Task: estimate the DFT-PBEsol result for wurtzite Al0.67Sc0.33N with 2.08% Y on the cation sublattice (σ = 0, Al31Sc16YN48 SQS (one configuration), homogeneous P reversal, wurtzite → h-BN-like → inverted wurtzite).
Answer: switched charge density along c divided by two (P_s) 106.5 μC/cm2